Computed values

LDA gives a 2D slab of WSTe (R3m) (2 monolayers) (remark: doubtful: the gap is so narrow that the bands may be crossed or inverted) a calculated band gap of 0.07 eV.

LDA gives the Si₃CGe₂ (11-20) surface (P3m1) (9.1 Å thick layer) (remark: doubtful) a work function of 4.62 eV.

PBEsol predicts that Ca₂Si₂As₃Br₃ (Cm) has a lattice constant a of 18.77 Å, a lattice constant b of 4.078 Å, a lattice constant c of 7.083 Å, a density of 3.720 g/cm³, a mean distance to the nearest neighbour of 2.549 Å and a β of the conventional cell of 98.50 °.

PET-MAD-S 1.6 (machine-learned potential) gives a neutral aluminum vacancy (next to 6 Al, 2 Co, 2 Rh and 4 Ru) in RuRhCoAl₃ (Amm2) (relative to the pure elements, supercell of 24 atoms) a formation energy of 4.23 eV.

LDA predicts that Na₃TaSb₂O₉ (P-3m1) (remark: doubtful: the cell and its end members may not have kept one structure) has an energy of mixing from NaTaO3 and NaSbO3 in the Pm-3m structure of -31.03 meV/atom.

r2SCAN+rVV10 gives arsenic at the silicon position (next to 3 Cr, 5 Ge and 2 W) in WCrGe₂Si₂ (Amm2) (on 1 of 12 sublattice sites) a density of states within about 0.4 eV of the Fermi level of 0.194 states/eV per atom.

HSE06@PBE gives the scheelite strontium tungsten oxide (001) surface (5.9 Å thick layer) a calculated band gap of 6.34 eV.

WC gives the (010) surface of Sb4Se3Te3 (C2/m) (4.2 Å film) an ionization energy of 4.86 eV.

r2SCAN predicts that CaZnC2O6 (R-3) (remark: doubtful: it includes the strain energy of another functional's geometry) has a formation energy of -2.01 eV per atom.

PBEsol predicts that MgY₂ (R32) has a density of states within about 0.4 eV of the Fermi level of 1.294 states/eV per atom.

PBE predicts that the (001) face of manganese monoselenide (MnSe) (Fm-3m) (7.7 Å thick layer) (remark: doubtful: it includes the strain energy of another functional's geometry) has a surface energy of 0.13 J/m².

PBE gives silver at the palladium position in Sr₂Pd₂In (C2/c) (dopant: Ag, 25%) a density of states within about 0.4 eV of the Fermi level of 0.529 states/eV per atom.

MS2 gives the Si₂CGe (11-20) surface (P3m1) (5.1 Å thick layer) a work function of 5.02 eV.

HSE03 predicts that antimony at the selenium position in a sheet of germanium(II) selenide (GeSe) (in-plane biaxial strain ε = -1%, substitution fraction 1/16) (remark: doubtful) has an electron affinity of 4.50 eV.

PBE gives neutral antisite molybdenum on the titanium sublattice in TiMoN₂ (P-6m2) (relative to the pure elements, supercell of 36 atoms) a formation energy of 1.95 eV.

PBEsol gives ZrWTe₈ (P422) a density of states within about 0.2 eV of the Fermi level of 0.281 states/eV per atom.